Calculated properties

Calculations on a free-standing Hf₀.₅Zr₀.₅O₂ slab (parent phase: monoclinic P21/c, orientation: (111), cation layers: 3) (interleaved Hf and Zr planes, each face modified by 4 replacement(s) of one O with 2 F per 49 Å² cell) with r²SCAN+rVV10 (remark: not checked against measurements) yield a mean bond length of F bound to 1 cation (at the surface) of 1.89 Å, a mean Bader charge of F bound to 1 cation (at the surface) of -0.66 e, a mean bond length of F bound to 2 cations (at the surface) of 2.15 Å, a mean Bader charge of F bound to 2 cations (at the surface) of -0.74 e, a mean bond length of F bound to 3 cations (at the surface) of 2.25 Å and a mean Bader charge of F bound to 3 cations (at the surface) of -0.77 e.
With r²SCAN+rVV10, we obtain for a freestanding HfO₂ membrane with (001) faces and 6 cation layers, derived from the polar oIII polymorph (Pca2_1) (polar axis [001], (1×2) surface cell of 52 Å² with 3 × (F⁻ adsorbed on the P+ surface, F substituted for O on the P− surface)) (remark: not checked against measurements; it may have no barrier to the lower form; only metastable) a mean bond length of F bound to 1 cation (at the polarization's negative face) of 1.92 Å, a mean Bader charge of F bound to 1 cation (at the polarization's negative face) of -0.70 e, a mean bond length of F bound to 2 cations (at the polarization's negative face) of 2.16 Å, a mean Bader charge of F bound to 2 cations (at the polarization's negative face) of -0.75 e, a mean bond length of O bound to 2 cations (at the polarization's negative face) of 1.98 Å and a mean Bader charge of O bound to 2 cations (at the polarization's negative face) of -1.23 e.
With r²SCAN+rVV10, we obtain for a freestanding ZrO₂ membrane with (110) faces and 8 cation layers, derived from the polar oIII polymorph (Pca2_1) (polar axis along c, 1 HF adsorbed on each surface per 37 Å² cell) (remark: not checked against measurements) a mean bond length of F bound to 1 cation (at the surface) of 1.96 Å, a mean Bader charge of F bound to 1 cation (at the surface) of -0.74 e, a mean bond length of O bound to 3 cations (at the surface) of 2.11 Å, a mean Bader charge of O bound to 3 cations (at the surface) of -1.31 e, a mean bond length of OH bound to 2 cations (at the surface) of 2.21 Å and a mean Bader charge of OH bound to 2 cations (at the surface) of -0.70 e.